Crystal & Space group & Case & Method & Remark & Result \\
\hline
Zn₅MgSTe₅ & Pm & - & r²SCAN & - & atomic volume 27.6 Å^3/atom \\
ScGa2AlO6 & C2/c & (001) surface, 7.7 Å film & BEEF-vdW & - & electron affinity 4.23 eV \\
In₂Au₄Sb & P2₁/m & - & PBEsol & - & near-Fermi-level density of states (DOS, window half-width ≈ 0.4 eV) 0.402 states/eV per atom \\
TiGaF5 & C2/c & - & MS-PBEl & - & calculated largest spacing between adjacent energy levels near the Fermi level 1.951 eV; calculated E_LUMO − E_HOMO 1.951 eV \\
Sc₂FeGe₂ & Immm & - & r2SCAN+rVV10 & - & near-Fermi-level density of states (DOS, window half-width ≈ 0.4 eV) 0.688 states/eV per atom; spin polarization near the Fermi level -23.47 %; max. atomic spin moment m_s 2.565 μB \\
La2ScZrAs4 & P2/m & neutral La vacancy (site 1 of 2), 32-atom cell, from the pure elements & HSE06 & doubtful: it includes the strain energy of another functional's geometry & E_f 4.59 eV \\
V4Cr5 & I4/mmm & (110) surface, 6.1 Å film & HISS & - & near-Fermi-level density of states (DOS, window half-width ≈ 0.2 eV) 0.674 states/eV per atom \\
Hf2PtS3Se3 & - & sheet & HISS & - & electron affinity 4.54 eV \\
Ni₅SiS₂ & I4/mmm & - & r2SCAN+D3(BJ) & - & near-Fermi-level density of states (DOS, window half-width ≈ 0.4 eV) 0.547 states/eV per atom \\
Ga₂CuPd₃ & P4/mmm & Pt_Cu center, substitution level 1/4 & r²SCAN & - & near-Fermi-level density of states (DOS, window half-width ≈ 0.4 eV) 0.331 states/eV per atom \\
C15 Co₂Ta & Fd-3m & - & OFR2 & - & near-Fermi-level density of states (DOS, window half-width ≈ 0.4 eV) 1.354 states/eV per atom; spin polarization near the Fermi level -14.43 %; max. atomic spin moment m_s 0.357 μB \\
HfTa2Si2 & P4/mbm & - & HSE06 & - & calculated electronic band gap 0.00 eV \\
In₇ScN₈ & C2/m & O_N center (site 1 of 4), substitution level 1/16 & r²SCAN & - & substitution energy -2.24 eV \\
Y₄CN & Imma & - & MACE-MPA-0 (machine-learned potential) & - & modulus of rigidity (Hill average) 34.46 GPa; E_VRH 88.86 GPa; Poisson's ratio (Voigt–Reuss–Hill average) 0.289; longitudinal sound velocity v_l (polycrystalline) 4.879 km/s; polycrystalline shear wave velocity 2.656 km/s; Debye temperature Θ_D from the average sound velocity 316.6 K \\
Y₂CI₂ & P-3m1 & two-dimensional (2D) nanosheet, number of layers: 1 & r2SCAN+rVV10 & - & electron affinity 4.53 eV \\
HgTeSe2 & C2/m & sheet, 3 layers & HSE06+D3 & - & calculated electronic band gap 1.24 eV \\
RbAuS2 & P4/mbm & - & PBEsol & - & ΔH_f -0.61 eV/atom \\
Y6In2C & Fm-3m & - & MACE-MPA-0 (machine-learned potential) & - & modulus of rigidity (Hill average) 37.97 GPa; E_VRH 90.81 GPa; stiffness matrix element C11 85.58 GPa; stiffness matrix element C12 31.81 GPa; stiffness matrix element C44 47.86 GPa; Poisson's ratio (Voigt–Reuss–Hill average) 0.196 \\
Ta₂HfN & P4/nmm & (100) facet, 9.8-Å-thick slab & SOGGA & - & near-Fermi-level density of states (DOS, window half-width ≈ 0.2 eV) 0.739 states/eV per atom \\
Rh2NiInB & P2/m & Se substituting for B, 1 in 6 & r²SCAN & - & unit cell dimension a 3.983 angstrom; b 4.162 angstrom; lattice parameter c 4.126 angstrom; average nearest-neighbor distance at the 6-coordinate dopant site 2.385 angstrom; ΔV_atom/V_atom 4.222 % \\
Ta2CSb2 & R-3m & Nb substituting for Ta, 1 in 14 & r2SCAN+D3(BJ) & - & near-Fermi-level density of states (DOS, window half-width ≈ 0.4 eV) 0.431 states/eV per atom \\
BiAuPtBaSb & P2₁/m & - & r²SCAN & - & calculated electronic band gap 0.00 eV \\
TiHf₃S₄Se₄ & Pm & two-dimensional (2D) nanosheet, 2 ML & r2SCAN+D3(BJ) & - & electron affinity 5.44 eV \\
ZnBaSeS & P2/m & - & PBEsol & - & atomic volume 32.1 Å^3/atom \\